Computed values

* CoNiSb2Si2 (R3m, No. 160): MACE-MPA-0 (machine-learned potential) volume 16.9 Å³/atom
* Ir-Co-Al compound IrCoAl4 (Cmmm, No. 65): MACE-MPA-0 (machine-learned potential) volume 16.0 Å³/atom
* Fe2SeTe (P-6m2, No. 187): GGA-PBEsol net moment 0.83 μB/atom
* Sr-Ag-Zr-Sn compound SrAg2ZrSn2 (R3m, No. 160), +1.6% biaxial strain parallel to (0001): rev-vdW-DF2 density of states within about 0.2 eV of the Fermi level 0.210 states/eV per atom, energy relative to the unstrained cell 4.621 meV/atom, mean in-plane stress, positive in tension 1.757 GPa
* Sc-Zn-Pb compound Sc2ZnPb (P4/mmm, No. 123): GGA-PBEsol bulk modulus 73 GPa
* Fe2PtNi (Cmmm): r²SCAN (remark: doubtful: it includes the strain energy of another functional's geometry) energy of formation -0.20 eV/atom
* Fe3Sb (iron antimonide) (Pm-3m, No. 221): PET-OMat-S (machine-learned potential) energy of formation 0.13 eV/atom
* W-Mo-Al compound WMoAl10 (P312, No. 149): GGA-PBE energy of formation -0.20 eV/atom
* ReMoWO9 (rhenium molybdenum tungsten oxide) (P3m1, No. 156): GGA-PBE energy of formation -1.88 eV/atom
* Pt-Ag compound PtAg3 (Pm-3m, No. 221): r²SCAN volume 16.7 Å³/atom
* Al2NP (R3m, No. 160), -0.75% biaxial strain parallel to (0001): PBE+D3(BJ) energy relative to the unstrained cell 1.188 meV/atom, mean in-plane stress, positive in tension -1.632 GPa
* GeSc2SeTe3 (Imm2, No. 44), -1.6% [010] uniaxial strain: GGA-PBEsol (remark: doubtful: the gap is so narrow that the bands may be crossed or inverted) computed band gap 0.02 eV